## single Ag dopant replacing a host atom 4.6 Å under the Mo(100) surface
rev-vdW-DF2 results
h_Ag above the clean-surface top atomic plane: -4.60 Å
Ag off-centering distance: 0.01 Å
shortest d(Ag–Mo): 2.78 Å
QTAIM charge of Ag: -0.61 e
maximum displacement of the host atoms: 0.07 Å

## monolayer WSe2 on a polar monolayer of CuBiP2Se6, 2×2 on 1×1 cells, the polar layer strained to fit, the polar layer's dipole away from WSe2, which lies on its side without the Cu
r²SCAN+rVV10 results
remark: not checked against measurements
valence band maximum of WSe2 relative to that of the polar layer: 0.680 eV
E_VBM(WSe2) − E_vac(below the polar layer): -5.071 eV
ΔE_C (WSe2 − polar layer): 0.699 eV
conduction-band minimum (CBM) energy of WSe2, with the vacuum level below the polar layer set to zero: -3.377 eV

## Ru30W45N25 (amorphous), melt-quenched, static structure
PBEsol + Kubo-Greenwood results
remark: the same calculation in r2SCAN missed its lab check on glasses; a learned potential made the glass
residual electrical resistivity: 168 micro-ohm cm

## the reaction Ir(MeCp)(cod)* → Ir(cyclo[C(CH2)CHCHCHCH])(cod)* + H* on Ir(100), cod: 1,5-cyclooctadiene
harmonic transition-state theory on optB88-vdW//rev-vdW-DF2 results
remark: the same calculation in rev-vdW-DF2 missed its lab check on barriers
lg(k_fwd/s⁻¹) at 200 °C: 7.4
lg(k_fwd/s⁻¹) at 300 °C: 8.3
lg(k_fwd/s⁻¹) at 400 °C: 9.0
log10 of the reaction probability per gas-surface collision at 300 °C: 0.0

## [Cd(C10H12N2O8)(H2O)]²⁻ dianion in the aqueous phase, distorted pentagonal bipyramidal, singlet, ligand bound by 2 amine N and 4 carboxyl O; ligand, in any protonation state: ethylenediaminetetraacetate
B3LYP-D4/C-PCM with no outer waters results
Cd–O(carboxy) bond length, shortest: 2.311 Å
longest bond distance between Cd and a carboxyl O of the ligand: 2.402 Å
shortest bond length from Cd to the ligand's amine N: 2.460 Å
maximum Cd–N_amine distance: 2.466 Å
Cd–OH2 bond length: 2.448 Å

## wurtzite ZnO (P63mc), Ag on Zn's site next to Si on Zn's site, charge +2, spin 1/2, about C1 symmetry, nucleus: Zn with 4 O at 1.94 to 2.13 Å, 3.39 Å from the atom with the most spin
HSE06 results
remark: the isotropic part lacks core polarization
isotropic part of the zinc-67 hyperfine coupling: -7.80 MHz
⁶⁷Zn anisotropic hyperfine constant b (A∥ = a + 2b): -0.90 MHz

## aluminium nitride, N_i-B_Al, charge +2, Cs symmetry, atom: the defect's N, with 2 N and 1 B as neighbours
r²SCAN results
largest principal self-force constant with all other atoms frozen: 61.2 eV/Å²
on-site force constant along the intermediate principal axis (all other atoms fixed): 27.2 eV/Å²
smallest eigenvalue of the on-site force-constant matrix with all other atoms held fixed: 7.19 eV/Å²

## a-In–Ga–Zn–O with cation ratio In:Ga:Zn = 1:1:4, H atom (of a hydroxyl; nearest O at 0.990 and 1.75 Å; its O has Ga at 1.87 Å (which has 4 O), Ga at 1.94 Å (5 O)) at interstitial H (charge +1; as a hydroxyl; nearest metals Zn at 2.3 Å, Ga at 2.4 Å, Zn at 2.5 Å, Ga at 2.6 Å and Zn at 3.1 Å)
LAK on r²SCAN geometries results
remark: such values missed their lab check, which had only other elements; a learned potential made the glass; includes a lasting rearrangement of the glass
²H quadrupolar coupling constant (C_Q): 0.212 MHz
η (EFG): 0.08